Calculated properties

O diffusion into the W(110) surface, O coverage 10.5 nm⁻² (6 per cell), least strongly bound atom, lowest-energy adsorption site → lowest-energy subsurface site (depth ≤ 2.15 Å), others stay on the surface
functional: RPBE on rescaled rev-vdW-DF2 geometries
remark: not checked against measurements; the saddle leads to a state with another adatom moved
overall ΔE‡ (no ZPE correction): 3.82 eV

glassy AlOF, ligand transfer F* + AlCl2(CH3) → Cl* + AlFCl(CH3), which hands Cl to a top Al atom (originally bonded to 4 F and 2 O), 1.39 nm² supercell
functional: RPBE//r2SCAN+rVV10
remark: r2SCAN+rVV10 missed its lab check on barriers; a lower path may exist; a more strongly bound state lies off this path; one site of one small amorphous model; the barrier may be largely the molecule's release from another site; the starting site has a lower form
overall barrier including desorption (largest rise from any state to a later one): 1.93 eV

bare GaAs(110), etch step (*As)2(*AsBr)GaBr → the surface without it + GaBr(g) (GaBr leaving; once the site has reacted with 1 Br2), 1.35 nm² cell
functional: rev-vdW-DF2//r2SCAN+rVV10
remark: not checked against measurements; a spin crossing wasn't calculated; it's only for a move to another site; the saddle may be that of another motion
overall energy barrier (largest increase from any state to a subsequent one, including desorption): 2.07 eV

migration of the P atom deeper into NbSi2 at its Si-terminated (10-12) surface, from the most stable adsorbed state of P to its most stable absorbed state at depth ≤ 2.15 Å, at 1.0 atoms/nm²
functional: RPBE on rescaled rev-vdW-DF2 geometries
remark: not checked against measurements; the saddle leads to a state with a displaced host atom
overall ΔE‡ (no ZPE correction): 3.66 eV

O diffusion into the Ru(10-10) surface, O coverage 4.3 nm⁻² (3 per cell), least strongly bound atom, lowest-energy adsorption site → lowest-energy subsurface site (depth ≤ 2.15 Å), others stay on the surface
functional: RPBE on rescaled rev-vdW-DF2 geometries
remark: not checked against measurements; the saddle leads to a state with another adatom moved
overall ΔE‡ (no ZPE correction): 3.39 eV

bare InP(110), etch step *In + *PH2 + HBr(g) → *In-Br + PH3(g) (HBr turning PH2 into PH3; once the site has reacted with 2 HBr), 1.47 nm² cell
functional: RPBE//r2SCAN+rVV10
remark: not checked against measurements; a better way to the gas may need less; a lower path may exist; the reference surface relaxed to a lower form
overall barrier including desorption (largest rise from any state to a later one): 0.49 eV

near-surface diffusion of H deeper into Al/Ru-terminated RuAl(110), 1.3 H atoms/nm², from the lowest-energy site within 2.15 Å below the surface to the lowest-energy site at a depth of 2.15–4.3 Å
functional: BEEF-vdW on rescaled rev-vdW-DF2 geometries
remark: not checked against measurements
overall ΔE‡ (no ZPE correction): 0.24 eV

diffusion of subsurface F toward the Si-terminated PtSi(011) surface, axes b < a < c, weakest-bound atom of a 5.1 F atoms/nm² adlayer (4 per cell), rest left on the surface, from its most stable site within 2.37 Å below the surface to its most stable surface site
functional: RPBE on rescaled rev-vdW-DF2 geometries
remark: not checked against measurements; the saddle leads to a state with a displaced host atom
overall ΔE‡ (no ZPE correction): 1.22 eV

AlN(10-10), with one NH2 on each top Al and one H on each top N, reaction N-H* + N-Ti(NH2)3* → (N)2Ti(NH2)2* + NH3 (condensation; following N-H* + TiCl4 → N-TiCl3* + HCl and then N-TiCl3* + NH3 → N-TiCl2(NH2)* + HCl and then N-TiCl2(NH2)* + NH3 → N-TiCl(NH2)2* + HCl and then N-TiCl(NH2)2* + NH3 → N-Ti(NH2)3* + HCl; the grafted Ti is bonded to one NH and one NH2 of the surface), 0.93 nm² cell
functional: rev-vdW-DF2//r2SCAN+rVV10
remark: not checked against measurements; the path ends above the lowest product, and the step's own rise may be far lower
overall energy barrier including desorption (largest rise from any state to a subsequent one): 0.75 eV

(111) surface of nickel carrying 1.2 Cl per nm² on the terrace, etch step *Ni + *Cl → NiCl(g) (the Ni is an adatom, and takes Cl from the terrace), 0.83 nm² supercell
functional: rev-vdW-DF2//r2SCAN+rVV10
remark: not checked against measurements; a higher saddle may lie on the way; its electronic state is in doubt; the open-shell product is less sure
overall barrier including desorption (largest rise from any state to a later one): 3.35 eV

outward diffusion of O at the Si/Ti-terminated C54-TiSi2(131) surface, axes a < b < c, the most weakly bound atom of an adsorbed layer of 9.5 O atoms/nm² (7 per cell), with the others left on the surface, from its most stable site up to 2.15 Å deep to that on the surface
functional: RPBE on rescaled rev-vdW-DF2 geometries
remark: not checked against measurements
overall ΔE‡ (no ZPE correction): 0.68 eV

SiO2(101) in the α-cristobalite structure, with 2.4 trimethylsilyl ether (OSiMe3) groups and 2.4 OH per nm², reaction O-H* + AlMe3 → O-AlMe2* + CH4 (first ligand exchange), cell area 1.63 nm²
functional: RPBE//r2SCAN+rVV10
remark: r2SCAN+rVV10 missed its lab check on barriers; includes a rearrangement after desorption
overall energy barrier including desorption (largest rise from any state to a subsequent one): 1.40 eV

fluorinated (-111) surface of monoclinic HfO2 with 18.3 F atoms per nm², ligand transfer F* + Al(C2H5)3 → C2H5* + AlF(C2H5)2, which hands C2H5 to a top Hf atom (originally bonded to 5 F and 3 O), 1.31 nm² supercell
functional: r2SCAN+rVV10
remark: this method missed its lab check on barriers; a higher saddle may lie on the way; a more strongly bound state lies off this path; the starting site has a lower form; the surface is metastable, as it has a lower form
overall barrier including desorption (largest rise from any state to a later one): 1.63 eV

clean β-Ga2O3(010) surface, etch step *Ga + *OH + HBr(g) → *Ga-Br + H2O(g) (HBr turning OH into H2O; once the site has reacted with 1 HBr), cell area 1.37 nm²
functional: HSE06-D3(BJ)//r2SCAN+rVV10
remark: not checked against measurements; a barrierless path may exist; a higher saddle may lie on the way; includes a rearrangement after desorption; the barrier may be largely the molecule's release from another site; the surface is metastable, as it has a lower form
overall energy barrier (largest increase from any state to a subsequent one, including desorption): 1.24 eV

InF3 (01-12) surface, ligand transfer F* + SiCl(CH3)3 → Cl* + SiF(CH3)3, which hands Cl to a top In atom (originally bonded to 6 F), 1.17 nm² supercell
functional: rev-vdW-DF2//r2SCAN+rVV10
remark: r2SCAN+rVV10 missed its lab check on barriers; a more strongly bound state lies off this path
overall barrier including desorption (largest rise from any state to a later one): 0.45 eV

outward hopping of atomic N at the Mo(111) facet, N adlayer at 5.8 at./nm² (3 at./cell), only the most weakly held atom starting below the surface, from its energetically preferred site within a depth of 2.15 Å to its preferred surface site
functional: BEEF-vdW on rescaled rev-vdW-DF2 geometries
remark: not checked against measurements
overall ΔE‡ (no ZPE correction): 1.32 eV

amorphous Ta2O5 surface bearing 4.7 OH groups per nm², reaction O-Ta(NMe2)4* + H2O → O-Ta(NMe2)3(OH)* + HNMe2 (co-reactant's ligand exchange; following O-H* + Ta(NMe2)5 → O-Ta(NMe2)4* + HNMe2; the grafted Ta is bonded to one O and one OH of the surface), 1.27 nm² supercell
functional: r2SCAN+rVV10
remark: this method missed its lab check on barriers; a barrierless path may exist; one patch of a glass that a learned potential made; the path ends above the lowest product, and the step's own rise may be far lower
overall energy barrier including desorption (largest rise from any state to a later one): 0.94 eV

Ge(111) with one H on each top Ge atom, etch step (*Ge)SiH3 + H(g) → *Ge• + SiH4(g) (H• breaking the last Si-Ge back bond, from the Si side), 1.25 nm² supercell
functional: HSE06-D3(BJ)//r2SCAN+rVV10
remark: this method missed its lab check on barriers; no saddle was found; semilocal DFT tends to lower or remove radicals' barriers
overall barrier including desorption (largest rise from any state to a later one): 0.28 eV

inward diffusion of F at the Si-terminated tetragonal WSi2(112) surface, the most weakly bound atom of an adsorbed layer of 4.8 F atoms/nm² (4 per cell), with the others left on the surface, from its most stable site up to 2.15 Å deep to that 2.15 to 4.3 Å deep
functional: RPBE on rescaled rev-vdW-DF2 geometries
remark: not checked against measurements; a host atom moved far off its site
overall ΔE‡ (no ZPE correction): 2.89 eV

outward diffusion of H at the Mo/Si-terminated tetragonal MoSi2(110) surface, the most weakly bound atom of an adsorbed layer of 9.3 H atoms/nm² (5 per cell), with the others left on the surface, from its most stable site up to 2.15 Å deep to that on the surface
functional: BEEF-vdW on rescaled rev-vdW-DF2 geometries
remark: not checked against measurements
overall ΔE‡ (no ZPE correction): 0.24 eV

outward diffusion of F at the Si/Ti-terminated Ti5Si3(0001) surface, the most weakly bound atom of an adsorbed layer of 10.4 F atoms/nm² (5 per cell), with the others left on the surface, from its most stable site 2.15 to 4.3 Å deep to that up to 2.15 Å deep
functional: rev-vdW-DF2
remark: not checked against measurements
overall ΔE‡ (no ZPE correction): 1.06 eV
zero-point vibrational energy (ZPVE) correction to the barrier height: 0 eV
prefactor of the rate constant at 300 °C: 3.1e+12 s⁻¹

HfF4(100), ligand transfer F* + AlCl3 → Cl* + AlFCl2, which hands Cl to a top Hf atom (originally bonded to 6 F), 1.52 nm² cell
functional: ωB97M-V//r2SCAN+rVV10
remark: r2SCAN+rVV10 missed its lab check on barriers; a more strongly bound state lies off this path
overall barrier including desorption (largest rise from any state to a later one): 1.99 eV

outward hopping of atomic N at the Cu(110) facet, 1.8 N atoms/nm², from the lowest-energy site at a depth of 2.15–4.3 Å to the lowest-energy site within 2.15 Å below the surface
functional: BEEF-vdW on rescaled rev-vdW-DF2 geometries
remark: the same calculation in rev-vdW-DF2 missed its lab check; a whole plane shifted sideways, so it may depend on the slab's size
overall ΔE‡ (no ZPE correction): 0.64 eV

near-surface diffusion of N deeper into Al/Ni-terminated NiAl(110), N coverage 10.0 nm⁻² (7 per cell), least strongly bound atom, lowest-energy adsorption site → lowest-energy subsurface site (depth ≤ 2.15 Å), others stay on the surface
functional: r2SCAN+rVV10 on rescaled rev-vdW-DF2 geometries
remark: not checked against measurements; the layer reconstructs the surface, and other reconstructions may be lower; metastable, as a structure with a displaced host atom lies over 1 eV lower
overall ΔE‡ (no ZPE correction): 1.78 eV